DFT results

- amorphous SiO2 with 4.1 OH per nm², reaction O-[C5H15N2Si]* + Hf(NMe2)4 → O-Hf(NMe2)3* + [C5H15N2Si]NMe2 (Hf(NMe2)4 = tetrakis(dimethylamido)hafnium) at a full inhibitor layer of tris(dimethylamino)(methyl)silane (bound by SiMe(NMe2)3 + H* → SiC5H15N2* + C2H7N; 1.4 per nm²), 1.45 nm² cell: HSE06-D3(BJ)//r2SCAN+rVV10 (remark: not checked against measurements; one patch of a glass that a learned potential made; the slab has a lower form) reaction energy (from the separated reactants to the adsorbed products) -0.17 eV
- tetragonal HfNi₂Si₂ (space group I4/mmm), single-crystalline, (001) top surface, I ∥ [100], specularity parameter p = 0 at all surfaces: r2SCAN + a Boltzmann size-effect model (remark: not checked against measurements; its bulk resistivity comes from a calculation that missed its lab check) square-wire resistivity at 295 K (5 nm wide) 44.9 μΩ cm, square-wire resistivity at 295 K (10 nm wide) 29.6 μΩ cm, square-wire resistivity at 295 K (20 nm wide) 22.0 μΩ cm
- elementary step SiCl₂F₂* + * → SiCl₂F* + F* on C54-TiSi₂(111) with Si termination: r2SCAN+rVV10//rev-vdW-DF2 (remark: the same calculation in rev-vdW-DF2 missed its lab check; DFT didn't follow the whole path) activation barrier from the adsorbed reactant 0.74 eV, energy of the transition state relative to the gas-phase reactant 0.41 eV
- non-crystalline Si₃N₄ with 4.3 surface NH₂ and 4.3 surface NH per square nanometer, reaction WF6 → WF5* + F* at a full inhibitor layer of acetylacetone (enol) (bound by Hacac + NH2* → C5H7O2* + NH3; 3.4 per nm²), less one molecule per cell,, 1.16 nm² surface unit cell, gas-phase pressure of 10 Pa: transition-state theory on optB88-vdW//r2SCAN+rVV10 (remark: not checked against measurements; a product has no bond to the surface, and might desorb; a surface atom is drawn up, over an unknown barrier; an unconfirmed saddle; its edge-sharing tetrahedra may be unusually reactive; one patch of a glass that a learned potential made; the slab has a lower form; with estimated vibrations) log10 of the net rate per site in s⁻¹, ignoring competing reactions (250 °C) -10.4, log10 of the net rate per site in s⁻¹, ignoring competing reactions (400 °C) -7.9, log10 of the net rate per site in s⁻¹, ignoring competing reactions (550 °C) -6.2
- BCl adsorbed on Rh(211): rev-vdW-DF2 (remark: this method missed its lab check) formation energy (against BH3(g), HCl(g) and H2(g)) -3.17 eV
- LuPd2Si2 (space group I4/mmm), r2SCAN structure: r2SCAN + Boltzmann transport with a constant mean free path (remark: this method missed its lab check; the bands' parts of the mean Hall coefficient nearly cancel, so unequal scattering could change even its sign) apparent carrier density from the size of the mean Hall coefficient at 295 K 10.5 ×10²² cm⁻³, Hall mobility at 295 K per nm of mean free path 0.542 cm²/(V s)
- MgSiO₃ (amorphous), reaction Si-O + HF → Si-F + H-O of one molecule with one Si-O bond, at one 1.65 Å bond picked for a low transition state, with the attacked Si bonded to 4 O, and the leaving O to 1 Si and 2 Mg at angles of 93° and 113° to the bond, before the molecule comes: r2SCAN+rVV10 (remark: a learned potential made the glass) Bader charge of the attacked Si 3.22 e, Bader charge of the leaving O -1.64 e
- an isolated pair of neutral Ti and Sb atoms, lowest electronic state found, spin-unrestricted: scalar-relativistic r2SCAN net number of unpaired spins (0.7 Å apart) 1, net number of unpaired spins (0.8 Å apart) 1, net number of unpaired spins (0.9 Å apart) 1, net number of unpaired spins (1 Å apart) 1, net number of unpaired spins (1.1 Å apart) 1, net number of unpaired spins (1.2 Å apart) 3
- the aqueous cleavage of the Si-H bond of SiF3-H by HF2⁻, 3 further explicit waters, etchant at 1 mol/L, associative path: PBE0-D3(BJ)/SMD//B3LYP-D4 (remark: this method missed its lab check; the change with temperature is unreliable; rough, as its top isn't a saddle) log10 of the Eyring rate per bond in s⁻¹ (80 °C, 1 mol/L of etchant) 6.9
- hexagonal tungsten carbide (WC) (space group P6̄m2), vacancy-mediated migration of Ni, substituting for W, as a complex with a vacant W site: optB86b-vdW on r2SCAN geometries (remark: the same calculation in r2SCAN missed its lab check) activation energy of diffusion at a fixed vacancy concentration 2.91 eV
- amorphous indium gallium zinc oxide with an atomic ratio of In:Ga:Zn = 1:3:2, O atom (neighbours Zn at 1.95 Å (which has 4 O), Zn at 2.02 Å (3 O), In at 2.08 Å (6 O), Zn at 2.09 Å (5 O); 2.64 Å from the defect) at an O vacancy holding two H (charge 0; as two H on metals; the missing O was bonded to 1 Ga and 3 Zn; nearest metals Ga at 1.8 Å, Zn at 2.0 Å, Zn at 2.2 Å, Zn at 2.2 Å and Ga at 3.0 Å): r2SCAN (remark: not checked against measurements; a learned potential made the glass; with the core hole its sign may differ) initial-state O 1s binding-energy shift (relative to its element's mean in the defect-free film) -0.09 eV, initial-state O 1s binding-energy shift (relative to the same atom without the defect) 0.63 eV
- wurtzite GaN with Nd on 16.7% of the cation sites, stress-free, one quasi-random Ga40Nd8N48 cell, single domain: HSE06 (remark: not checked against measurements) piezoelectric constant e33 1.04 C/m², piezoelectric constant e31 -0.53 C/m², piezoelectric constant e15 -0.37 C/m², piezoelectric constant e31,f of a clamped film -0.91 C/m²
- amorphous InGaZnO4 (cooled at 270 K/ps), O atom (neighbours Ga at 1.88 Å (which has 5 O), In at 2.15 Å (5 O), Ga at 2.15 Å (5 O); 2.63 Å from the defect) at an O vacancy holding one H (charge +1; as H on metal; the missing O was bonded to 1 In, 1 Ga and 2 Zn; nearest metals Ga at 1.9 Å, In at 2.2 Å, Zn at 2.3 Å, Zn at 2.5 Å and Zn at 3.6 Å): LAK ΔSCF on r2SCAN geometries (remark: not checked against measurements; a learned potential made the glass; includes a lasting rearrangement of the glass; without the cell's charged background, about 0.2 eV higher per unit of positive charge) core-level O 1s binding-energy shift (relative to its element's mean in the defect-free film) -0.23 eV
- the reaction SiH2F* → SiHF* + H* on Si-terminated hexagonal MoSi2(10-11): harmonic transition-state theory on optB88-vdW//rev-vdW-DF2 (remark: the same calculation in rev-vdW-DF2 missed its lab check on barriers; the surface itself rearranges; a pose with a barely broken bond is lower) log10 of the forward rate constant in s⁻¹ (200 °C) 12.5, log10 of the forward rate constant in s⁻¹ (300 °C) 12.6, log10 of the forward rate constant in s⁻¹ (400 °C) 12.7
- 3C-silicon carbide (space group F4̄3m), W-for-Si substitution (W_Si): HSE06 zero phonon line (hole capture at charge +1) 1.12 eV, relaxation energy (hole capture at charge +1) 0.33 eV, mean phonon energy (hole capture at charge +1) 95 meV, lower bound on the Huang Rhys factor (hole capture at charge +1) 3.5, classical barrier to nonradiative capture (hole capture at charge +1) 0.47 eV, emission peak if radiative (hole capture at charge +1) 0.79 eV
- N-for-O substitution in amorphous In-Zn oxide with 5 In to every 1 Zn, n-type limit (EF at the CBM), references ½N₂ and ½O₂: r2SCAN (remark: a learned potential made the glass; not checked against measurements, and a related check on crystals missed) standard deviation over sites of the formation energy (charge +1) 0.43 eV, standard deviation over sites of the formation energy (charge -1) 0.23 eV
- B-tantalum pentoxide, Rh-for-Ta substitution (Rh_Ta): r2SCAN with HSE06 band edges (remark: less sure for a partly filled d or f shell; the host's gap is unsure) transition level above valence band (+1/0) 1.31 eV, transition level below conduction band (+1/0) 3.43 eV, transition level above valence band (0/-1) 1.86 eV, transition level below conduction band (0/-1) 2.88 eV, transition level above valence band (-1/-2) 2.16 eV, transition level below conduction band (-1/-2) 2.58 eV
- the Σ33 (441)[1-10] symmetric tilt grain boundary in fcc Al: PBEsol (remark: the same calculation in r2SCAN missed its lab check) grain boundary energy 0.513 J/m²
- beta-Ga2O3 (space group C2/m), C on O's site, on the O site with 4 Ga neighbours at a mean 2.01 Å, net spin 1 μB at charge -1 and 0 μB at charge -2, in a metastable form at charge -1: HSE06 (remark: such barriers missed their lab check, and real ones can be far lower) classical capture barrier from the configuration-coordinate curves (electron capture at charge -1) 0.01 eV, Marcus capture barrier (electron capture at charge -1) 0.01 eV
- tetragonal Pt₅AgSi (space group P4/mmm): r2SCAN (remark: not checked against measurements) Fermi surface area summed over both spins 36.6 Å⁻², mean Fermi velocity 6.19 ×10⁵ m/s, density of states at the Fermi level 0.711 states/(eV atom)
- monoclinic hafnium oxide (space group P2₁/c), H–vacancy complex (Hᵢ–v_O), charge -2, at a 4-fold site of O, C1 symmetry, local vibrational mode: the 3rd highest of 3: r2SCAN (remark: may lie within the host's longitudinal optical band) share of the mode's kinetic energy (on the defect's H) 0.74, share of the mode's kinetic energy (on an O 2.23 Å from the defect's H) 0.15, share of the mode's kinetic energy (on an O 2.39 Å from the defect's H) 0.04
- ZnCl₂(s) (space group Pna21), etch reaction ZnCl2(s) + 2 Hacac(g) → Zn(acac)2(g) + 2 HCl(g): r2SCAN+rVV10 overall reaction energy per atom removed 1.83 eV
- substitutional Cl at the O site in a-InGaZnO with In:Ga:Zn = 1:1:2, averaged over sites: HISS (remark: a learned potential made the glass; not checked against measurements) reaction energy of filling the O vacancy (negative if favourable) (from ½Cl2, charge +2 when empty and +1 when filled, Fermi level at the conduction band minimum) -2.94 eV
- an adatom of Se on free-standing monolayer GeSe (puckered): HSE06 (remark: not checked against measurements) binding energy of the free neutral atom to the sheet (positive if bound) 2.17 eV
- Cu(iPr-amd) adsorbed on Cu(111), iPr-amd: N,N'-diisopropylacetamidinate: RPBE//rev-vdW-DF2 (remark: the same calculation in rev-vdW-DF2 missed its lab check) adsorption energy (negative if bound) -1.17 eV, formation energy (against Cu(s), CH4(g), NH3(g) and H2(g)) 9.69 eV
- gas-phase reaction PMe2(NHtBu) → PMe2 + NHtBu: a collision-limit estimate on PBE0-D3(BJ) (remark: not checked against measurements) log10 of an upper bound on the high-pressure rate constant in s⁻¹ (200 °C) -13.6, log10 of an upper bound on the high-pressure rate constant in s⁻¹ (300 °C) -7.7, log10 of an upper bound on the high-pressure rate constant in s⁻¹ (400 °C) -3.6
- N on O's site in amorphous In-Ga-Zn oxide (In:Ga:Zn = 5:1:3), at an O site originally bonded to Ga at 1.92 Å, Zn at 2.14 Å, In at 2.26 Å, In at 2.28 Å, Fermi level at the conduction band minimum, against ½N2 and ½O2: DD-PBE0 (remark: a learned potential made the glass; not checked against measurements, and a related check on crystals missed; one site in one model) formation energy (charge +1) 5.27 eV, formation energy (charge -1) 3.40 eV
- 3.0×10²¹ cm⁻³ In-doped SiC (polytype 4H, P63mc, C-site dopant fraction 6.25%), charge-neutral periodic doping, hexagonal site bonded to 4 silicon atoms, cell fixed to the undoped r2SCAN lattice, dopant site symmetry 3m, no spin-orbit interaction: LAK on r2SCAN geometries (remark: not checked against measurements; another form is close in energy, and other methods may prefer it) band velocity relative to the undoped band's (corrected for the array's band folding, valence band, at the level that one hole per dopant would reach) 0.73, spectral weight kept by the unfolded band (valence band, at the level that one hole per dopant would reach) 64 %, share of the band on In (valence band, at the level that one hole per dopant would reach) 0.3 %, share of the band on the replaced atom before doping (valence band, at the level that one hole per dopant would reach) 4.6 %
- O-deficient t-ZrO₂ (P42/nmc) with 1.56% of O sites vacant and uncompensated, supercell of Zr₃₂O₆₃, σij = 0 for all components: r2SCAN+rVV10 (remark: this method missed its lab check) mean static permittivity (at fixed strain) 48.5, lowest principal static permittivity (at fixed strain) 18.4, middle principal static permittivity (at fixed strain) 62.3, highest principal static permittivity (at fixed strain) 64.8
- amorphous In-Zn oxide (In:Zn = 1:3), Zn atom (bonded to 4 O; to 5 O without the defect; 2.19 Å from the defect) at interstitial H (charge -1; as a hydroxyl; nearest metals Zn at 2.2 Å, Zn at 2.4 Å, Zn at 2.4 Å, In at 2.6 Å and Zn at 2.7 Å): HSE06 on r2SCAN geometries (remark: such values missed their lab check; a learned potential made the glass; it may ionize in a larger cell; metals trap two of the electrons, and in HSE06 such forms are almost never as stable as charge +1; includes a lasting rearrangement of the glass) quadrupole coupling C_Q of ⁶⁷Zn 14.5 MHz
- amorphous indium gallium zinc oxide with an atomic ratio of In:Ga:Zn = 2:1:1, In atom (bonded to 5 O at 2.06 to 2.43 Å), pristine, quenched model 3: LAK on r2SCAN geometries (remark: such values missed their lab check, which had only other elements; a learned potential made the glass) quadrupole coupling C_Q of ¹¹⁵In 227 MHz
- Ir–O bond in gas-phase IrO: PBE0-D3(BJ)//ωB97X-D3(BJ) (remark: not checked against measurements; includes a large, rough spin-orbit shift; a ground state's spin is unsure) bond dissociation energy at 0 K 4.57 eV